Simulation summary

We ran HLE17 on Au<sub>2</sub>HgSnTeSe<sub>3</sub> (space group Cm) and found that its DOS within ~0.2 eV of E<sub>F</sub> is 0.070 states/eV per atom.
We ran DFT (r2SCAN) on Cr<sub>2</sub>Sn<sub>3</sub>Ge (space group Amm2) and found that its atomic volume is 17.4 Å³ per atom.